Computed values

Task: estimate the RPBE result for the (10-1) surface of Eu3GaO [P21/m].
Answer: adsorption energy of intact N2 (RPBE) -1.12 eV

Q: What does RPBE give for OsIr2(001) surface [Cmcm]?
A: The adsorption energy of intact N2 (RPBE) is -0.39 eV.

Q: What does RPBE give for La4GaTe3(10-1) surface [P2/c]?
A: The adsorption energy of intact N2 (RPBE) is -1.32 eV.

Q: What does RPBE give for Mn2Fe7Si3(10-14) surface [P3m1]?
A: The adsorption energy of intact N2 (RPBE) is -0.36 eV.

Q: What does RPBE give for Sc4Bi2O(001) surface [I4/mmm]?
A: The adsorption energy of intact N2 (RPBE) is -0.40 eV.

Task: estimate the RPBE result for niobium dioxide(011) surface [P21/c].
Answer: adsorption energy of intact N2 (RPBE) -0.23 eV

Q: What does RPBE give for Er3Ru2GaGe2(010) surface [Cmcm]?
A: The adsorption energy of intact N2 (RPBE) is -0.81 eV.

Task: estimate the RPBE result for the (010) surface of La2RuCu2 [Cmcm].
Answer: adsorption energy of intact N2 (RPBE) -0.59 eV